Simulation summary

Formula  Symmetry  Case  Theory  Remark  Surface energy per unit area [J/m²]
pyrite-type FeTe2  Pa-3  (001) surface, 15.4 Å film  r2SCAN+rVV10  -  1.01
MgHf2S4  C2/m  (001) surface, 11.0 Å film  HSE06  doubtful: it includes the strain energy of another functional's geometry  1.70
AlIn₄P₄Sb  I-4m2  (100) slab, t_film = 4.2 Å  r²SCAN  doubtful: it includes the strain energy of another functional's geometry  0.55
francium scandium indium chloride (Fr₂ScInCl₆)  Fm-3m  (110) slab, t_film = 7.7 Å  PET-MAD-S 1.6 (machine-learned potential)  -  0.14
Sc-Ru-Ag compound Sc₃RuAg₂  P4/mmm  (110) slab, t_film = 9.2 Å  AM05  doubtful: it includes the strain energy of another functional's geometry  1.58
zirconium tantalum silicide (Zr₂Ta₃Si₄)  P2₁/c  (010) slab, t_film = 10.2 Å  HSE06  doubtful: it includes the strain energy of another functional's geometry  2.73
AlYCO  R-3m  (11-20) slab, t_film = 3.4 Å  LDA  doubtful: it includes the strain energy of another functional's geometry  1.67
Ba-Cu-Bi compound BaCuBi  I4₁md  (110) slab, t_film = 6.6 Å  HISS  doubtful: it includes the strain energy of another functional's geometry  0.50
Zn2InSb2  P-3m1  (11-20) surface, 4.3 Å film  r2SCAN+SOC  doubtful: it includes the strain energy of another functional's geometry  0.37
MgHfIr2  P4/mmm  (110) surface, 4.5 Å film  PBEsol  -  1.98
Ca2MgSe3  Immm  (100) surface, 8.1 Å film  vdW-DF3-opt1  doubtful: it includes the strain energy of another functional's geometry  0.91
Ta2Mo3  P4/mmm  (110) surface, 6.7 Å film  PBEsol  -  3.16
WCr  Imma  (001) surface, 12.8 Å film  HISS+SOC  doubtful: it includes the strain energy of another functional's geometry  3.88
Zr2IrZn  P21/m  (010) surface, 8.6 Å film  PBEsol  -  1.94
RbAlS2  Ama2  (110) surface, 5.2 Å film  HSE06  -  0.49
AlTi₄C₂S  P-6m2  (11-20) slab, t_film = 4.7 Å  GAM  doubtful: it includes the strain energy of another functional's geometry  2.32